formula, symmetry, method, remark, mixing energy relative to BaAg2SnSe3Te and BaAg2SnS3Te in the P1 structure [meV atom⁻¹]
BaAg2SnSe2STe, P1, DFT-HSE06, doubtful: it includes the strain energy of another functional's geometry, 1.258